First-principles data

Formula  Symmetry  Case  Theory  Remark  Result
tetragonal VAgBaLiSe4  #82  -  PBEsol+SOC  -  DOS within ~0.2 eV of E_F 0.447 states/eV per atom; maximum local spin moment 1.076 μ_B; maximum on-site orbital magnetic moment (absolute value) 0.018 μ_B
trigonal Nb3TiC2P2  #156  -  HSE06  -  DOS within ~0.2 eV of E_F 0.223 states/eV per atom
tetragonal SnAu2  #140  -  HSEsol  doubtful  DOS within ~0.2 eV of E_F 0.267 states/eV per atom
tetragonal Ir2VW  #123  -  optB88-vdW  -  DOS within ~0.2 eV of E_F 0.850 states/eV per atom; Fermi velocity averaged over the Fermi surface 4.613 10⁵ m/s
TiWAlC  P-3m1  -  r2SCAN+SOC  -  DOS within ~0.2 eV of E_F 0.328 states/eV per atom
tetragonal Ti4C3N  #123  -  HSE06  -  DOS within ~0.2 eV of E_F 0.190 states/eV per atom
orthorhombic AlTi3  #59  -  LDA  -  DOS within ~0.2 eV of E_F 0.944 states/eV per atom; total energy with respect to the P63/mmc structure 20.11 meV/atom
tetragonal InAg2Ni  #139  fixed AuAg2In cell  PBEsol  -  DOS within ~0.2 eV of E_F 0.515 states/eV per atom; maximum local spin moment 0.000 μ_B
tetragonal Ga2CuNi  #119  -  HSE06  -  DOS within ~0.2 eV of E_F 0.257 states/eV per atom; Fermi velocity averaged over the Fermi surface 9.257 10⁵ m/s; Voigt–Reuss–Hill shear modulus 40.59 GPa; modulus of elasticity (Hill average) 110.6 GPa; elastic tensor component C11 169.6 GPa; elastic tensor component C12 139.6 GPa
cubic Fe4RuNb  #216  -  r2SCAN  -  DOS within ~0.2 eV of E_F 0.815 states/eV per atom; spin polarization near the Fermi level -41.23 %; maximum local spin moment 2.747 μ_B
rhombohedral GaZnCuSr  #160  -  PBEsol  -  DOS within ~0.2 eV of E_F 0.585 states/eV per atom; Fermi velocity averaged over the Fermi surface 4.888 10⁵ m/s; Voigt–Reuss–Hill shear modulus 25.97 GPa; modulus of elasticity (Hill average) 67.13 GPa; elastic tensor component C11 125.6 GPa; elastic tensor component C12 45.44 GPa
trigonal Ti2ScN3  #164  -  AM05  -  DOS within ~0.2 eV of E_F 0.318 states/eV per atom